Simulation summary

At the PBE+U level, Cs2CrGe3O9 (space group P-1) shows a magnetization M of 0.13 μ_B/atom.
According to SevenNet-0 (machine-learned potential), Pt₆Ge₂Si (space group No. 189) has an elastic constant C11 of 187.4 GPa, an elastic constant C12 of 200.9 GPa, an elastic constant C13 of 162.9 GPa, an elastic constant C33 of 177.6 GPa and an elastic constant C44 of -16.50 GPa.
According to PET-MAD-S 1.6 (machine-learned potential), InGa₂BP₄ (space group No. 156) (P3m1 chemical order, 40% hetero-pairs) has a total energy minus that of the P3m1 configuration in which 20% of pairs are unlike of -1.706 meV per atom.
According to AM05, B2 SiRu (+1.6% equibiaxial strain in (001), other strain components zero) (remark: without LO-TO splitting) has a top zone-centre optical mode of 220 cm^-1.
At the WC level, ordered Si₀.₃₁₂₅Ge₀.₆₈₇₅ (space group No. 156) (remark: doubtful: it includes the strain energy of another functional's geometry) shows an E_form of 0.03 eV/atom.
At the revTPSS level, Al (space group Fm-3m) shows a near-Fermi-level density of states (DOS, window half-width ≈ 0.2 eV) of 0.388 states/eV per atom and a mean Fermi velocity ⟨v_F⟩ of 14.83 10⁵ m/s.
According to DFT-PBE, KLaZr₂O₆ (space group No. 123) has an E_form of -3.18 eV/atom.
At the MACE-MPA-0+D3(BJ) (machine-learned potential) level, Cs₂SeBr₆ (space group No. 225) (+2.4% [111] uniaxial strain, lateral dimensions fixed) shows a ΔE vs. the undeformed cell of 1.335 meV per atom and a stress along the uniaxial loading direction (positive for tension) of 0.487 GPa.
According to MACE-MPA-0 (machine-learned potential), Pb2HfTiO6 (space group Pmm2) (+0.75% uniaxial strain along [010]) has an average volume per atom of 14.0 Å^3/atom.
According to PBEsol+D3, GaAl2N3 (space group P3m1) (+1.5% shear strain between [11-20] and [1-100]) (remark: doubtful) has a conduction-band effective mass of 0.37 m0.
According to DFT (r2SCAN), Na₂AgBi₃S₆ (space group No. 12) (+1% equibiaxial strain in (001), other strain components zero) has a m_h* (harmonic average over directions) of 0.533 m0.
According to DFT-PBEsol, body-centered tetragonal In (under an applied pressure of 8 GPa) has an in-plane ρ_0 × λ (⊥ c) of 6.776 10⁻¹⁶ Ω m² and a c-axis resistivity scaling figure of merit (ρ_0λ) of 6.129 10⁻¹⁶ Ω m².